Computed values

ordered Mg0.6Hg0.4S (I-4m2) was studied in DFT-PBEsol, where its hole effective mass (harmonic mean over directions) equals 0.495 m_0, its Hill shear modulus equals 16.99 GPa, its Young's modulus E in the Hill approximation equals 46.48 GPa, its elastic tensor component C11 equals 88.57 GPa and its elastic tensor component C12 equals 38.01 GPa.
AlGeP (P3m1) was studied in DFT (r2SCAN), where its hole effective mass (harmonic mean over directions) equals 0.181 m_0 and its median energy of optical transitions equals 4.579 eV.
Ga7P3As3Sb (Imm2) was studied in DFT-PBEsol, where its hole effective mass (harmonic mean over directions) equals 0.126 m_0.
MgMn2O8 (P-3m1) was studied in HLE17 (remark: doubtful), where its hole effective mass (harmonic mean over directions) equals 4.096 m_0.
Within MS0, SiGeC2 (P3m1) is found to have a hole effective mass (harmonic mean over directions) of 0.549 m_0.
Within DFT-PBEsol, a freestanding sheet of cobalt iodide (on the lattice of CdI2) (remark: doubtful: the gap is so narrow that the bands may be inverted) is found to have a hole effective mass (harmonic mean over directions) of 2.871 m_0.
Within r²SCAN+D3(BJ), C6H18BGaO (P2_1/c) (at 0.5 GPa) is found to have a hole effective mass (harmonic mean over directions) of 3.807 m_0.
Mo3S4Se2 (Cm) (+3% biaxial strain in the (001) plane) was studied in OFR2, where its hole effective mass (harmonic mean over directions) equals 0.856 m_0.
C14H4S12 (P-1) was studied in rVV10 (remark: doubtful), where its hole effective mass (harmonic mean over directions) equals 1.408 m_0.
As measured, unstrained ZnSe (zincblende, F-43m) has a hole mass of 0.6 m_e. Within DFT (LDA), zinc selenide (P4_2/mnm) (+0.75% biaxial strain in the (100) plane) is found to have a hole effective mass (harmonic mean over directions) of 0.343 m_0.
silica (P6_322) (-0.8% uniaxial strain along [11-20]) was studied in TASK (remark: doubtful), where its hole effective mass (harmonic mean over directions) equals 1.679 m_0.
Within DFT (r2SCAN), Au2CdSiSe3Te (Cm) is found to have a hole effective mass (harmonic mean over directions) of 0.477 m_0.
CsSe3 (P-1) (+1.6% uniaxial strain along [001]) was studied in DFT (LDA), where its hole effective mass (harmonic mean over directions) equals 2.341 m_0.
HgCd3S2Se2 (R3m) was studied in DFT (r2SCAN), where its hole effective mass (harmonic mean over directions) equals 0.184 m_0.
Ge2H12B2N2 (P2_1/c) was studied in r²SCAN+rVV10 (remark: doubtful), where its hole effective mass (harmonic mean over directions) equals 2.148 m_0.
Within DFT (LDA), AuGaSe2 (Ibam) (remark: doubtful) is found to have a hole effective mass (harmonic mean over directions) of 0.210 m_0.
Within HSE06+D3, C2Cl6Zn (P21/c) (at 2 GPa) (remark: doubtful) is found to have a hole effective mass (harmonic mean over directions) of 1.768 m_0.
Within r²SCAN+D4, hexalithium uranate (R-3m) (+3% biaxial strain in the (0001) plane, other dimensions held) (remark: doubtful) is found to have a hole effective mass (harmonic mean over directions) of 2.590 m_0.
Within DFT (LDA), MgBi2O4 (C2/m) (remark: doubtful) is found to have a hole effective mass (harmonic mean over directions) of 0.922 m_0.
scandium(III) sulfide (Fddd) (-1.6% uniaxial strain along [001]) was studied in DFT (r2SCAN), where its hole effective mass (harmonic mean over directions) equals 0.436 m_0, its energy difference ΔE with respect to the unstrained lattice equals 1.970 meV atom⁻¹ and its σ (uniaxial, tension positive) equals -1.868 GPa.
Within DFT (LDA), InGaMgO4 (R3m) (+1.6% biaxial strain in the (0001) plane, other dimensions held) (remark: doubtful) is found to have a hole effective mass (harmonic mean over directions) of 2.907 m_0.
ordered Ba0.5Sr0.5O2 (C2/m) (at 12 GPa) was studied in TASK, where its hole effective mass (harmonic mean over directions) equals 2.571 m_0.
K6Fe2O5 (Cm) (-0.8% uniaxial strain along [001]) was studied in DFT-PBEsol (remark: doubtful), where its hole effective mass (harmonic mean over directions) equals 7.139 m_0.
C5FeO5 (C2/c) (at 1 GPa) was studied in HSE06+D3 (remark: doubtful), where its hole effective mass (harmonic mean over directions) equals 5.763 m_0.